Calculated properties

Within TASK, an O vacancy with added Cl near the interface of orthorhombic Hf0.5Zr0.5O2(100) on amorphous SiO2 (within orthorhombic-phase Hf0.5Zr0.5O2 at a distance of 0.7 Å from interface 1) (remark: one site in one model; the same calculation in HSE06 missed its lab check) is found to have an E(+1/0) − Ev, orthorhombic Hf0.5Zr0.5O2 of 4.92 eV and an E(0/-1) − Ev, orthorhombic Hf0.5Zr0.5O2 of 4.99 eV.